Computed values

r2SCAN meta-GGA gives Tl substituting for In in CrCo2In (Fm-3m) (1 in 8) a DOS within ~0.4 eV of E_F of 1.060 states/eV per atom, a spin polarization near E_F of 11.96 %, a total spin magnetic moment of the cell of 30.04 μ_B and a highest spin moment of any atom of 2.296 μ_B. r2SCAN meta-GGA predicts that the (101) MoIr5Al4 surface (P4/mmm) (5.7 Å film) has a surface energy σ of 2.88 J/m². PET-OMat-S (machine-learned potential) gives a neutral Sn vacancy in SnMoSe4 (Cm) (36-atom cell, from the pure elements) (remark: doubtful: it includes the strain energy of another functional's geometry) a defect formation energy of 1.06 eV. HSE06 hybrid DFT predicts that the (010) surface of AuAg5Zn6 (Cmmm) (6.6 Å film) has a computed band-gap energy of 0.00 eV. DFT-LDA gives Ba2MgCd (P4/mmm) (remark: doubtful: it includes the strain energy of another functional's geometry) a formation energy of -0.19 eV per atom. r2SCAN meta-GGA predicts that Nb4SnSe8 (F-43m) has an atomic volume of 23.3 Å^3/atom. HSE06 hybrid DFT gives the (001) Ag2In surface (Cmcm) (9.6 Å film) a DOS within ~0.2 eV of E_F of 0.305 states/eV per atom. HSE06 hybrid DFT gives the (100) BaLaNiRuO6 surface (I-4) (5.5 Å film) (remark: doubtful: the run may have ended in a false, metastable or unconverged electronic or spin state) a highest spin moment of any atom of 1.655 μ_B. MACE-MPA-0 (machine-learned potential) predicts that a carbon substitutional on nitrogen (site 2 of 2) in Hf5N4 (R-3m) (1 in 16) has a ΔE_sub of 1.07 eV. SevenNet-l3i5 (machine-learned potential) gives a neutral Fe vacancy (site 2 of 2) in LaFe (P63/mmc) (32-atom cell, Fe-rich) (remark: doubtful: it relaxed to a cell whose proportions differ from the given one's by over 8%) a defect formation energy of 1.04 eV. HSE06 hybrid DFT predicts that an arsenic substitutional on silicon (8-fold site) in ScRh3Si7 (R-3c) (1 in 28) (remark: doubtful: it includes the strain energy of another functional's geometry) has a ΔE_sub of 1.15 eV. DFT (PBEsol) predicts that stannite Cu2HgGeTe4 (I-42m) has an a of 6.133 Å and a lattice parameter c of 11.90 Å. In the lab, it shows a = 6.114, c = 11.928 Å (tetragonal).